First-principles data

Compound; System; Theory; Remark; E_IS − [E(neutral passivated site) + E(HCl, gas)] [eV]; Energy of the activated complex (ref. charge-neutral passivated site alone and free HCl) [eV]; ΔE of the final state (reference: passivated site alone at q = 0 and free HCl) [eV]; Total-energy change from separated reactants to separated products [eV]
near-interface dangling-bond defect on a Si atom bonded to three O atoms, in SiO2 on (001) silicon (model 3); 3.6 Å into the amorphous SiO2 from interface 2, total charge 0, reaction: Si-H + HCl → Si-Cl + H2; HISS; "one path at one site in one model; not checked against measurements"; 0.06; 1.91; -0.34; -0.68